Calculated properties

According to DFT (PBEsol), a neutral Sn vacancy in monoclinic Ag2SnBiTe4 (P2/m) (32-site supercell, all Δμ = 0 relative to the elemental phases) has a formation energy of 1.37 eV.
According to r2SCAN+D3(BJ), a neutral Sn vacancy in tetragonal CdSnS2 (P4/mmm) (32-atom supercell) has an average outward displacement of the defect's nearest neighbors of 0.030 angstrom and a maximum host-atom displacement Δr_max of 0.089 angstrom.
According to rev-vdW-DF2, a neutral W antisite on the Nb site in triclinic NbWS4 (P1) (36-site supercell, all Δμ = 0 relative to the elemental phases) (remark: doubtful: it includes the strain energy of another functional's geometry) has a formation energy of 0.59 eV.
According to DFT (PBEsol), the (010) surface of La2AgSi (P21/m) (8.8 Å film) has a density of states N(E) averaged over approximately EF ± 0.2 eV of 0.978 states/eV per atom.
At the DFT (PBEsol) level, monoclinic ScPtIn2 (C2/m) shows a lattice parameter along the a axis of 6.333 angstrom, a unit cell dimension b of 6.333 angstrom and a c-axis lattice parameter of 8.530 angstrom.
According to PET-OMAD-S (machine-learned potential), tetragonal LiLuS2 (I41/amd) has a V/N of 18.8 A^3/atom.
According to SevenNet-0 (machine-learned potential), a (100) slab of tetragonal RbMgBi (P4/nmm) (t_film = 12.4 Å) has a surface energy σ of 0.30 J m⁻².
At the EAM (force field) level, tetragonal TiCo4Ni4 (I4/mmm) shows an elastic-constant Debye temperature TD of 416.4 K.